| crystal | space group | system | method | remark | surface energy [J/m2] |
|---|---|---|---|---|---|
| (11-20)-oriented trigonal SrGe2 surface | - | - | PBE | - | 0.6 |
| (010)-oriented AlZnF5 surface | Immm | - | r2SCAN | - | 1.1 |
| SrCu2Si | P63/mmc | (0001) surface | r2SCAN+rVV10 | - | 1.1 |
| Ir2ZrGa | Fm-3m | (110) surface | r2SCAN | - | 1.4 |
| (0001)-oriented Pd3K2Sb surface | R-3m | - | r2SCAN | - | 0.7 |
| (0001)-oriented AlBaSi surface | P-6m2 | - | r2SCAN+rVV10 | - | 1.0 |
| (001)-oriented TlAcSi surface | Imma | - | r2SCAN | perhaps lowered by a distortion | 0.6 |
| CaLa3AlSi5 | Amm2 | (001) surface | r2SCAN | - | 0.6 |
| (11-20)-oriented UBaO4 surface | R-3m | - | r2SCAN+rVV10 | - | 0.8 |
| (331)-oriented Ni2P surface | Fm-3m | nonmagnetic calculation | PBE | - | 1.3 |
| Ca3Au4 | Pmma | (001) surface | PBE | - | 0.6 |
| (100)-oriented rutile TaO2 surface | - | - | r2SCAN | - | 1.6 |
| (0001)-oriented Sn2CdCl6 surface | R-3m | - | r2SCAN+rVV10 | - | 0.1 |
| (211)-oriented PdReZr2 surface | Fm-3m | - | r2SCAN+rVV10 | - | 2.5 |
| (111)-oriented Pt5Si2 surface | C2/c | - | r2SCAN | - | 1.5 |
| (110)-oriented GaPt surface | Pm-3m | - | r2SCAN | - | 0.6 |
| (001)-oriented ThCr2Si2-type Rh2BaAs2 surface | - | different surface termination | PBE | - | 0.6 |
| (311)-oriented MgCu2-type Mo2Hf surface | - | - | PBE | - | 2.7 |
| (0001)-oriented Pa3O4N2Cl surface | R-3m | different surface termination | PBE | may be polar | 0.9 |
| (103)-oriented Cu2TlS2 surface | I4/mmm | - | PBE | - | 0.2 |
| (221)-oriented Pt3YS4 surface | Pm-3n | - | r2SCAN+rVV10 | - | 1.0 |
| (021)-oriented MoP2 surface | Cmc21 | - | r2SCAN | - | 1.7 |
| (210)-oriented AuO2 surface | P42/mnm | - | r2SCAN | - | 1.0 |
| InTeI | P21/c | (20-1) surface | r2SCAN+rVV10 | - | 0.2 |
| (110)-oriented tetragonal GeAs surface | - | - | r2SCAN | - | 0.5 |
| (11-20)-oriented ScB6S4 surface | R-3 | - | r2SCAN | - | 0.7 |
| (110)-oriented Hg3CuTe4 surface | I-42m | - | PBE | - | 0.2 |
| (110)-oriented CsCl-type RhSc surface | - | - | r2SCAN | - | 1.8 |
| La3CuGaS7 | P63 | (10-10) surface | r2SCAN | - | 0.5 |
| (111)-oriented PtLa surface | Cmcm | - | PBE | - | 0.8 |
| (041)-oriented TiP2 surface | Cmc21 | - | r2SCAN | - | 1.1 |
| (101)-oriented AlPdBa surface | I41md | - | r2SCAN | - | 0.6 |